DFT results

crystal	case	functional	remark	optical effective mass along a (undoped host with as many electrons in rigid bands) [m_e]	optical effective mass along b (undoped host with as many electrons in rigid bands) [m_e]	optical effective mass normal to a and b (undoped host with as many electrons in rigid bands) [m_e]
β-Ga$_2$O$_3$ (space group C2/m) doped with 1.6×10²¹ cm⁻³ Re (4.17% substitution on the Ga sublattice)	neutral dopant in a periodic supercell, site coordinated by 6 O, undoped r2SCAN lattice parameters, C$_s$ site symmetry, without SOC	TASK on r2SCAN geometries	the same calculation in HSE06 missed its lab check; dopant states pin the Fermi level, so the carrier count is an estimate	0.322	0.318	0.307